First-principles data

Zn2Cd2S2TeSe [P-421m], 2 + 2 superlattice
functional: Stillinger-Weber (force field)
bulk modulus: 66 GPa

NaLiZn3Te4 [P-43m], 1 + 1 superlattice
functional: PET-OMAD-S (machine-learned potential)
bulk modulus: 36 GPa

ordered NaAgTe₀.₅Se₀.₅ [P4/nmm, tetragonal], 2 + 2 superlattice
functional: DFT-PBEsol
bulk modulus: 36 GPa

rock-salt HfN [Fm-3m]
functional: rev-vdW-DF2
bulk modulus: 283 GPa
measured: bulk modulus = 260 GPa

NbCr₂RuC₂ [P4mm, tetragonal]
functional: PET-OMat-S (machine-learned potential)
bulk modulus: 247 GPa

NiWNb₂Mo₄ [P4/nmm, tetragonal], 2 + 2 superlattice
functional: PET-OMat-S (machine-learned potential)
bulk modulus: 214 GPa

TaNbAsP [Pmn21], 2 + 2 superlattice
functional: MACE-MPA-0 (machine-learned potential)
bulk modulus: 204 GPa

Sc₂TaVAl₂As₂ [Pm, monoclinic], 1 + 1 superlattice
functional: PET-MAD-S 1.6 (machine-learned potential)
bulk modulus: 117 GPa

MoSTe [R3m, rhombohedral]
functional: PET-OMat-S+D3(BJ) (machine-learned potential)
bulk modulus: 71 GPa

CoNiAg₂Cu₄ [P4/mmm, tetragonal], 1 + 1 superlattice
functional: SevenNet-0 (machine-learned potential)
remark: not the ground state
bulk modulus: 125 GPa

HfTiCO [R3m, rhombohedral]
functional: SevenNet-0 (machine-learned potential)
bulk modulus: 171 GPa

Ga2Al2Se3S3 [P1], 1 + 1 superlattice
functional: PET-OMat-S (machine-learned potential)
bulk modulus: 29 GPa

HfV2TiSi8 [Amm2]
functional: SevenNet-l3i5 (machine-learned potential)
bulk modulus: 159 GPa

Ga4P2SbAs [Cm], 1 + 1 superlattice
functional: PET-OMAD-S (machine-learned potential)
bulk modulus: 65 GPa

BaAgBi [P6₃/mmc, hexagonal]
functional: DFT-PBE
bulk modulus: 33 GPa

TiMo2RuCN [Pmm2], 2 + 2 superlattice
functional: PET-OMAD-S (machine-learned potential)
bulk modulus: 245 GPa